{"formula": "Sb at the Σ3 (112)[1-10] symmetric tilt grain boundary in bcc Mo", "case": "one solute atom per 0.73 nm²", "xc": "DFT-r2SCAN", "remark": "this method missed its lab check", "segregation energy at the most stable site, relative to a substitutional site in bulk Mo (negative = favorable segregation) [eV]": -0.32}